a-In–Ga–Zn–O with cation ratio In:Ga:Zn = 5:1:3, O atom (bonded to 2 In and 2 Zn; 2.88 Å from the defect) at an O vacancy with one H 3.8 Å away (charge -1; as H on metal; the missing O was bonded to 1 Ga and 2 Zn; the metals nearest to the vacant site are In at 1.6 Å, In at 1.8 Å, Zn at 1.9 Å, Zn at 3.5 Å and In at 3.6 Å)
functional: r²SCAN
remark: not checked against measurements; a learned potential made the glass; it may ionize in a larger cell; metals trap two of the electrons, and in HSE06 such forms are almost never as stable as charge +1; without the cell's charged background, about 0.2 eV higher per unit of positive charge; with the core hole its sign may differ
initial-state chemical shift of the O 1s binding energy from its mean in the defect-free film: 0.30 eV
initial-state O 1s core-level shift (CLS) from the same atom's binding energy in the pristine structure: 0.05 eV

amorphous In-Ga-Zn oxide (In:Ga:Zn = 1:2:1), O atom (bonded to 1 In, 1 Ga and 2 Zn; to 1 In, 1 Ga and 1 Zn without the defect; 3.91 Å from the defect) at an O vacancy holding two H (charge 0; as two H on metals; the missing O was bonded to 2 Ga and 1 Zn; nearest metals Ga at 1.7 Å, Zn at 2.6 Å, Ga at 2.6 Å, Ga at 3.1 Å and Ga at 3.1 Å)
functional: r²SCAN
remark: not checked against measurements; a learned potential made the glass; includes a lasting rearrangement of the glass; with the core hole its sign may differ
initial-state chemical shift of the O 1s binding energy from its mean in the defect-free film: -0.51 eV
initial-state O 1s core-level shift (CLS) from the same atom's binding energy in the pristine structure: 0.11 eV

amorphous Ga-Zn mixed oxide with a molar Ga-to-Zn ratio of 2:1, O atom (bonded to 3 Ga; to 3 Ga and 1 Zn without the defect; 3.39 Å from the defect) at interstitial H (charge +1; as a hydroxyl; nearest metals Ga at 2.4 Å, Ga at 2.4 Å, Ga at 2.6 Å, Ga at 2.9 Å and Ga at 2.9 Å)
functional: r²SCAN
remark: not checked against measurements; a learned potential made the glass; includes a lasting rearrangement of the glass; without the cell's charged background, about 0.2 eV higher per unit of positive charge; with the core hole its sign may differ
initial-state chemical shift of the O 1s binding energy from its mean in the defect-free film: -0.08 eV
initial-state O 1s core-level shift (CLS) from the same atom's binding energy in the pristine structure: -0.20 eV

amorphous In-Ga mixed oxide with a molar In-to-Ga ratio of 1:2, O atom (bonded to 3 Ga; 3.80 Å from the defect) at interstitial H (charge -1; as a hydroxyl; nearest metals Ga at 2.4 Å, Ga at 2.6 Å, In at 2.7 Å, Ga at 2.9 Å and In at 2.9 Å)
functional: r²SCAN
remark: not checked against measurements; a learned potential made the glass; metals trap two of the electrons, and in HSE06 such forms are almost never as stable as charge +1; includes a lasting rearrangement of the glass; without the cell's charged background, about 0.2 eV higher per unit of positive charge; with the core hole its sign may differ
initial-state chemical shift of the O 1s binding energy from its mean in the defect-free film: 0.16 eV
initial-state O 1s core-level shift (CLS) from the same atom's binding energy in the pristine structure: -0.02 eV

amorphous Ga-Zn mixed oxide with a molar Ga-to-Zn ratio of 1:1, O atom (bonded to 4 Zn; 3.21 Å from the defect) at an O vacancy (charge 0; the missing O was bonded to 1 Ga and 3 Zn; nearest metals Zn at 1.6 Å, Ga at 1.6 Å, Zn at 1.8 Å, Ga at 3.0 Å and Zn at 3.0 Å)
functional: r²SCAN
remark: not checked against measurements; a learned potential made the glass; with the core hole its sign may differ
initial-state chemical shift of the O 1s binding energy from its mean in the defect-free film: -0.50 eV
initial-state O 1s core-level shift (CLS) from the same atom's binding energy in the pristine structure: -0.18 eV

a-In–Ga–Zn–O with cation ratio In:Ga:Zn = 2:1:1, O atom (bonded to 2 In, 1 Ga and 1 Zn; 2.60 Å from the defect) at an O vacancy holding one H (charge -1; as H on metal; the missing O was bonded to 1 In, 1 Ga and 1 Zn; nearest metals Ga at 1.5 Å, In at 1.8 Å, Zn at 2.1 Å, In at 3.6 Å and In at 3.6 Å)
functional: r²SCAN
remark: not checked against measurements; a learned potential made the glass; it may ionize in a larger cell; metals trap two of the electrons, and in HSE06 such forms are almost never as stable as charge +1; without the cell's charged background, about 0.2 eV higher per unit of positive charge; with the core hole its sign may differ
initial-state chemical shift of the O 1s binding energy from its mean in the defect-free film: -0.36 eV
initial-state O 1s core-level shift (CLS) from the same atom's binding energy in the pristine structure: 0.10 eV

a-In–Ga–Zn–O with cation ratio In:Ga:Zn = 1:3:6, O atom (bonded to 1 Ga and 3 Zn; 3.64 Å from the defect) at interstitial H (charge +1; as a hydroxyl; nearest metals Zn at 2.4 Å, Zn at 2.4 Å, Zn at 2.5 Å, Ga at 2.6 Å and Zn at 2.6 Å)
functional: r²SCAN
remark: not checked against measurements; a learned potential made the glass; without the cell's charged background, about 0.2 eV higher per unit of positive charge; with the core hole its sign may differ
initial-state chemical shift of the O 1s binding energy from its mean in the defect-free film: 0.22 eV
initial-state O 1s core-level shift (CLS) from the same atom's binding energy in the pristine structure: -0.07 eV

amorphous In-Ga oxide (In:Ga = 1:1), O atom (bonded to 3 In and 1 Ga; to 2 In and 1 Ga without the defect; 3.79 Å from the defect) at an O vacancy (charge 0; the missing O was bonded to 3 In and 1 Ga; nearest metals In at 1.6 Å, In at 2.0 Å, Ga at 2.4 Å, In at 2.4 Å and In at 3.7 Å)
functional: r²SCAN
remark: not checked against measurements; a learned potential made the glass; with the core hole its sign may differ
initial-state chemical shift of the O 1s binding energy from its mean in the defect-free film: 0.25 eV
initial-state O 1s core-level shift (CLS) from the same atom's binding energy in the pristine structure: 0.28 eV

amorphous In-Zn mixed oxide with a molar In-to-Zn ratio of 1:2, O atom (bonded to 1 In and 2 Zn; 3.86 Å from the defect) at interstitial H (charge -1; as a hydroxyl; nearest metals Zn at 2.3 Å, In at 2.4 Å, Zn at 2.5 Å, Zn at 2.6 Å and In at 3.1 Å)
functional: r²SCAN
remark: not checked against measurements; a learned potential made the glass; it may ionize in a larger cell; metals trap two of the electrons, and in HSE06 such forms are almost never as stable as charge +1; includes a lasting rearrangement of the glass; without the cell's charged background, about 0.2 eV higher per unit of positive charge; with the core hole its sign may differ
initial-state chemical shift of the O 1s binding energy from its mean in the defect-free film: -0.61 eV
initial-state O 1s core-level shift (CLS) from the same atom's binding energy in the pristine structure: -0.09 eV

amorphous In-Zn mixed oxide with a molar In-to-Zn ratio of 5:1, O atom (bonded to 2 In and 2 Zn; 3.42 Å from the defect) at an O vacancy (charge +2; the missing O was bonded to 3 In and 1 Zn; nearest metals Zn at 1.3 Å, In at 2.3 Å, In at 2.4 Å, In at 2.9 Å and Zn at 3.2 Å)
functional: r²SCAN
remark: not checked against measurements; a learned potential made the glass; includes a lasting rearrangement of the glass; without the cell's charged background, about 0.2 eV higher per unit of positive charge; with the core hole its sign may differ
initial-state chemical shift of the O 1s binding energy from its mean in the defect-free film: -0.20 eV
initial-state O 1s core-level shift (CLS) from the same atom's binding energy in the pristine structure: 0.05 eV

a-In–Ga–Zn–O with cation ratio In:Ga:Zn = 4:1:1, O atom (bonded to 2 In and 1 Zn; 3.68 Å from the defect) at interstitial H (charge +1; as a hydroxyl; nearest metals In at 2.6 Å, In at 2.7 Å, In at 2.7 Å, In at 3.0 Å and In at 3.1 Å)
functional: r²SCAN
remark: not checked against measurements; a learned potential made the glass; without the cell's charged background, about 0.2 eV higher per unit of positive charge; with the core hole its sign may differ
initial-state chemical shift of the O 1s binding energy from its mean in the defect-free film: -0.53 eV
initial-state O 1s core-level shift (CLS) from the same atom's binding energy in the pristine structure: 0.07 eV

amorphous In-Ga-Zn oxide (In:Ga:Zn = 1:3:2), O atom (neighbours Ga at 1.91 Å (which has 4 O), Ga at 2.02 Å (5 O), Zn at 2.24 Å (4 O), In at 2.26 Å (6 O); 2.18 Å from the defect) at an O vacancy holding one H (charge +1; as H on metal; the missing O was bonded to 2 Ga and 2 Zn; nearest metals Zn at 1.7 Å, Ga at 1.9 Å, Ga at 2.3 Å, Zn at 2.4 Å and Ga at 3.4 Å)
functional: r²SCAN
remark: not checked against measurements; a learned potential made the glass; without the cell's charged background, about 0.2 eV higher per unit of positive charge; with the core hole its sign may differ
initial-state chemical shift of the O 1s binding energy from its mean in the defect-free film: 0.02 eV
initial-state O 1s core-level shift (CLS) from the same atom's binding energy in the pristine structure: 0.43 eV

a-In–Ga–Zn–O with cation ratio In:Ga:Zn = 1:1:2, O atom (bonded to 3 In; 3.89 Å from the defect) at interstitial H (charge +1; as a hydroxyl; nearest metals Zn at 2.3 Å, Zn at 2.4 Å, Ga at 2.8 Å, Zn at 3.1 Å and Ga at 3.2 Å)
functional: r²SCAN
remark: not checked against measurements; a learned potential made the glass; without the cell's charged background, about 0.2 eV higher per unit of positive charge; with the core hole its sign may differ
initial-state chemical shift of the O 1s binding energy from its mean in the defect-free film: -0.17 eV
initial-state O 1s core-level shift (CLS) from the same atom's binding energy in the pristine structure: -0.06 eV

amorphous Ga2O3, O atom (bonded to 3 Ga; 3.12 Å from the defect) (the higher in shift of 2 such) at an O vacancy (charge +2; the missing O was bonded to 3 Ga; nearest metals Ga at 1.7 Å, Ga at 2.0 Å, Ga at 2.8 Å, Ga at 3.3 Å and Ga at 3.3 Å)
functional: r²SCAN
remark: not checked against measurements; a learned potential made the glass; includes a lasting rearrangement of the glass; without the cell's charged background, about 0.2 eV higher per unit of positive charge; with the core hole its sign may differ
initial-state chemical shift of the O 1s binding energy from its mean in the defect-free film: 0.34 eV
initial-state O 1s core-level shift (CLS) from the same atom's binding energy in the pristine structure: 0.16 eV

a-In–Ga–Zn–O with cation ratio In:Ga:Zn = 2:1:3, O atom (bonded to 2 In and 1 Ga; 2.81 Å from the defect) at an O vacancy holding one H (charge +1; as H on metal; the missing O was bonded to 2 In and 2 Zn; nearest metals Zn at 2.0 Å, In at 2.3 Å, In at 2.3 Å, Zn at 3.0 Å and Zn at 3.1 Å)
functional: r²SCAN
remark: not checked against measurements; a learned potential made the glass; without the cell's charged background, about 0.2 eV higher per unit of positive charge; with the core hole its sign may differ
initial-state chemical shift of the O 1s binding energy from its mean in the defect-free film: 0.05 eV
initial-state O 1s core-level shift (CLS) from the same atom's binding energy in the pristine structure: 0.25 eV

amorphous In-Zn mixed oxide with a molar In-to-Zn ratio of 2:1, O atom (bonded to 1 In and 2 Zn; 2.99 Å from the defect) at an O vacancy (charge +2; the missing O was bonded to 4 In; nearest metals In at 2.3 Å, In at 2.4 Å, In at 2.5 Å, In at 2.8 Å and Zn at 3.4 Å)
functional: r²SCAN
remark: not checked against measurements; a learned potential made the glass; without the cell's charged background, about 0.2 eV higher per unit of positive charge; with the core hole its sign may differ
initial-state chemical shift of the O 1s binding energy from its mean in the defect-free film: 0.16 eV
initial-state O 1s core-level shift (CLS) from the same atom's binding energy in the pristine structure: 0.44 eV